First-principles data

Q: What does LDA give for neutral Li<sub>i</sub> in SnSi<sub>11</sub> (R3) (48-atom simulation cell)?
A: The calculated max. energy gap near E<sub>F</sub> is 0.205 eV and the calculated E<sub>LUMO</sub> − E<sub>HOMO</sub> is 0.000 eV.

Task: estimate the BLYP result for the (0001) surface of C40 CrSi2 (P6222) (6.4 Å film) (remark: doubtful: it includes the strain energy of another functional's geometry).
Answer: γ<sub>surf</sub> 1.18 J m-2

Q: What does GGA-PBEsol give for the TiNbSi<sub>4</sub>(010) surface (Amm2) (film 5.3 angstroms in thickness)?
A: The γ<sub>surf</sub> is 2.19 J m-2.

Q: What does HSE06@PBE give for the (11-20) surface of zinc silicon nitride (ZnSiN<sub>2</sub>) (R3m) (film 7.7 angstroms in thickness)?
A: The ionization potential (IP) is 6.49 eV.